Calculated properties

formula  space group  system  measured  functional  remark  CBM effective mass [m_e]
Ruddlesden–Popper Sr₃Ti₂O₇  -  -  -  r2SCAN meta-GGA  -  0.64
ordered CaZr₀.₅Hf₀.₅O₃  No. 225  at the lattice parameters of Sr₂ZrHfO₆  -  r2SCAN meta-GGA  -  0.54
ordered Mg₀.₅Zn₀.₅S₀.₇₅Se₀.₂₅  No. 156  +1.6% isotropic strain within the (10-10) plane  -  BLYP+D3  -  0.20
6H-SiC  No. 186  -2.4% isotropic strain within the (11-20) plane  unstrained SiC (6H, P63mc): electron mass 0.61 m_e  DFT (PBEsol)  -  0.42
NaBiTi₂O₆  No. 99  under 8 GPa  -  optB88-vdW  doubtful  0.73
ordered PbSe₀.₄Te₀.₆  No. 12  +1% isotropic strain within the (001) plane  -  r2SCAN meta-GGA  -  0.16
Cd6Hg2MgZnTe10  Pm  -1% biaxial strain in the (001) plane  -  DFT (PBE)  doubtful: the gap is so narrow that the bands may be inverted  0.04
CdSnO3  R32  +3% biaxial strain in the (0001) plane  -  r2SCAN meta-GGA  -  0.17
ordered Sc₀.₅In₀.₅N  No. 160  -  -  DFT (PBE)  -  0.20
monoclinic GaAlO₃  -  +2.4% isotropic strain within the (010) plane  -  DFT (PBE)  -  0.30
rutile SnO₂  -  ε_[001] = -3%, uniaxial  unstrained SnO2 (P42/mnm): electron mass 0.3 m_e (density-of-states)  DFT-LDA  -  0.20
ordered Rb₀.₅Li₀.₅Te₀.₂₅Se₀.₇₅  No. 156  under 0.5 GPa  -  WC  -  0.40
MgZn3HfO6  R3m  -  -  DFT (PBE)  -  0.33
Bi₄AsO₄I  No. 12  -  -  r2SCAN+D3(BJ)  -  0.17
Zn7Se2Te5  R3m  -2.4% biaxial strain in the (0001) plane  -  DFT (PBE)  -  0.09
ordered Na₀.₅Li₀.₅CuSe  No. 71  -  -  DFT (PBEsol)  -  0.37
ordered PbHgS₁.₇₅Se₀.₂₅  No. 8  -  -  DFT (PBEsol)  doubtful  0.35
MgZnHgTe₃  No. 44  +2% isotropic strain within the (001) plane  -  SCAN  -  0.08
BaPbTi₂O₆  No. 25  -  -  r2SCAN meta-GGA  doubtful  0.76
Y₂Mn₂O₇  No. 227  ε_[001] = -2.25%, uniaxial  -  DFT (PBEsol)  doubtful  1.10
MgCdHgSe₃  No. 156  +1.6% isotropic strain within the (11-20) plane  -  r2SCAN meta-GGA  -  0.08
ordered W₀.₇₅Mo₀.₂₅Te₂  No. 187  +1.5% isotropic strain within the (0001) plane  -  rev-vdW-DF2  doubtful  0.81
B₂PSb  No. 160  -  -  DFT (PBEsol)  doubtful: the gap is so narrow that the bands may be inverted  0.31
SnMgSeTe  No. 160  -  -  DFT-LDA  doubtful: the gap is so narrow that the bands may be inverted  0.28
MoSSe  No. 187  ε_[11-20] = +3%, uniaxial  -  GFN1-xTB (tight binding)  doubtful: it relaxed to a cell whose proportions differ from the given one's by over 8%  0.81
ZrSSe  -  sheet, -1.5% biaxial strain in its plane  -  r2SCAN meta-GGA  -  0.43
Zn2SSe  P3m1  +2% biaxial strain in the (0001) plane  -  AM05  -  0.14
HfSn₂SiO₈  No. 35  ε_[010] = -0.75%, uniaxial  -  r2SCAN+rVV10  -  0.34
ordered Hf₀.₅Zr₀.₅Se₂  -  isolated sheet  -  DFT-LDA  doubtful: the gap is so narrow that the bands may be inverted  0.28
beta-Zn₂P₂O₇  -  under 3 GPa  -  DFT (PBE)  -  0.42
SnPbSSe  -  sheet  -  revPBE  -  0.17
ordered Hf₀.₅Ti₀.₅O₂  No. 59  under 2 GPa  -  optB88-vdW  -  0.95